Computed values

alpha-cristobalite SiO2 (101) surface, single silanol coverage 4.9 /nm², reaction O-V(NMe2)3* → O-VH(NMe2)2* + MeN=CH2 (β-hydride elimination; following O-H* + V(NMe2)4 → O-V(NMe2)3* + HNMe2; the grafted V is bonded to one O of the surface), 1.63 nm² cell | r2SCAN+rVV10 (remark: the reference surface isn't in its lowest form) | d(V-H) of the new bond, product: 1.66 Å